DFT results

crystal; case; theory; remark; result
α-cristobalite SiO2(101) with a single-silanol surface concentration of 4.9 × 10¹⁴ cm⁻²; reaction O-H* + GeCl4 + MeNH2 → O-GeCl3* + MeNH2·HCl (first ligand exchange), 1.63 nm² cell; RPBE//r2SCAN+rVV10; r2SCAN+rVV10 missed its lab check on barriers; "E_act (adsorbed reactants → TS) 0.48 eV; ΔETS (vs. separated reactants) 0.36 eV; reverse barrier from the adsorbed products 0.67 eV; overall energy barrier including desorption (largest rise from any state to a subsequent one) 0.48 eV"
Si(100)-(2×1), with one H on each dimer atom; "etch step (*Si)2SiI2 → the surface without it + SiI2(g) (SiI2 leaving; once the site has reacted with 1 HI), 1.18 nm² cell"; rev-vdW-DF2//r2SCAN+rVV10; "r2SCAN+rVV10 missed its lab check on barriers; no saddle was found"; kinetic barrier 2.80 eV
Ge(001)-(2×1):Cl surface, apart from the reacting sites; reaction CH3* + H* → CH4(g) (recombinative desorption) at the two atoms of one dimer (Ge-CH3 and Ge-H), 2.56 nm² cell; rev-vdW-DF2//r2SCAN+rVV10; r2SCAN+rVV10 missed its lab check on barriers; "ΔE‡ (from the start of the path) 2.09 eV; reverse barrier from the adsorbed products 1.54 eV"
β-Si3N4(0001) with 6.0 NH2 and 6.0 NH per nm²; "reaction N-SiH(NMe2)2* + NH2 → N-SiH(NH2)(NMe2)* + NMe2 (ligand's substitution by a radical; following N-H* + SiH(NMe2)3 → N-SiH(NMe2)2* + HNMe2; the grafted Si is bonded to one NH of the surface), 1.50 nm² cell"; RPBE//r2SCAN+rVV10; "not checked against measurements; a barrierless path may exist; an electron probably moves on adsorption; the surface has already gained unpaired spins"; barrier height referenced to the adsorbed state 0.45 eV